MS-B86bl gives indium replacing zinc (InZn) (next to 4 Se) in HgSe2Te2Zn3 (space group P3m1, No. 156) (1 of 12 replaced) (remark: doubtful: it includes the strain energy of another functional's geometry) a substitution energy of 0.8 eV.

DFT (PBEsol) gives GaRu3Ti2 (space group P4/mmm, No. 123) a ΔH_f of -0.7 eV atom⁻¹.

DFT (r2SCAN) gives MgTiZr2 (space group P4/mmm, No. 123) a volume per atom of 22 Å^3/atom.

DFT (r2SCAN) predicts that cobalt replacing iron (CoFe) in FeNb2 (space group I4/mcm, No. 140) (1 of 8 replaced) has an a of 6.006 Å, a unit-cell edge length c of 5.164 Å, an average distance from the impurity site to the 10 nearest atoms of 2.589 Å and a per-atom volume change ΔV/V_0 of -0.119 %.